According to DFT (r2SCAN), a (01-12)-oriented surface of silver nickel oxide (AgNiO3) (R-3) has a surface energy σ of 0.9 J m⁻². At the DFT (r2SCAN) level, the (031) surface of brookite TiO2 (Pbca) shows a surface energy σ of 1.0 J m⁻². Experiment gives TiO2 (brookite, Pbca) a mean surface energy of 1 J/m² (calorimetry). According to r2SCAN+rVV10, a (20-1)-oriented surface of bismuth cadmium chloride (BiCd2Cl7) (P2_1) has a surface energy σ of 0.2 J m⁻². At the DFT (r2SCAN) level, the (112) surface of Zr2IrPd5 (P4/mmm) shows a surface energy σ of 2.0 J m⁻². According to DFT (r2SCAN), a (21-30)-oriented surface of tantalum nickel boride (TaNiB) (P-62m) (spin-restricted) has a surface energy σ of 3.3 J m⁻². At the r2SCAN+rVV10 level, a (100)-oriented surface of Y8CoRhPd6Sb8 (F-43m) shows a surface energy σ of 1.3 J m⁻². According to DFT (r2SCAN), a (001)-oriented surface of Zr2Re2OsZn intermetallic (Cmcm) has a surface energy σ of 2.3 J m⁻². At the DFT (r2SCAN) level, a (0001)-oriented surface of aluminum tungsten oxide (Al6WO12) (R-3) shows a surface energy σ of 1.1 J m⁻². At the DFT (r2SCAN) level, the (10-12) surface of MnFe5 (P63mc) shows a surface energy σ of 2.1 J m⁻². At the DFT (r2SCAN) level, the (013) surface of Mn2Ni (Pnma) shows a surface energy σ of 1.8 J m⁻². At the DFT (r2SCAN) level, a (10-12)-oriented surface of Hf3TaFe8 intermetallic (P3m1) shows a surface energy σ of 2.8 J m⁻². At the DFT (r2SCAN) level, the (311) surface of FeIr2Be (Fm-3m) shows a surface energy σ of 3.0 J m⁻². At the DFT (r2SCAN) level, a (001)-oriented surface of Ba2Sr2Mn2TaSbO11F (I4_1) (remark: may be polar) shows a surface energy σ of 1.1 J m⁻². At the r2SCAN+rVV10 level, a (10-1)-oriented surface of Fe3CrC2O4F12 (Cm) shows a surface energy σ of 0.6 J m⁻². According to DFT (r2SCAN), a (111)-oriented surface of Mg2TiNbO5N (Pbca) has a surface energy σ of 1.0 J m⁻². At the DFT (r2SCAN) level, the (11-20) surface of Ti2MoFe6 (P-3m1) shows a surface energy σ of 2.4 J m⁻². According to r2SCAN+rVV10, the (111) surface of ScHg2Sn (P4/mmm) has a surface energy σ of 0.9 J m⁻². At the r2SCAN+rVV10 level, a (10-14)-oriented surface of TlInO4H2 (R-3m) shows a surface energy σ of 0.7 J m⁻². At the DFT (r2SCAN) level, the (310) surface of PdTiO4 (I41md) shows a surface energy σ of 1.4 J m⁻². According to DFT (r2SCAN), the (11-20) surface of Ba3Ir2O9 (R-3c) has a surface energy σ of 0.6 J m⁻². According to DFT (r2SCAN), a (10-1)-oriented surface of indium aluminum nitride (InAl4N5) (P2_1) has a surface energy σ of 2.2 J m⁻². At the r2SCAN+rVV10 level, a (011)-oriented surface of K5NaHg3PbSn2 (Ama2) shows a surface energy σ of 0.4 J m⁻². At the r2SCAN+rVV10 level, the (20-21) surface of MoAgSbS (P63mc) (remark: may be polar) shows a surface energy σ of 1.1 J m⁻². According to DFT (r2SCAN), a (10-10)-oriented surface of Th3Fe14Be intermetallic (P-62m) has a surface energy σ of 1.9 J m⁻².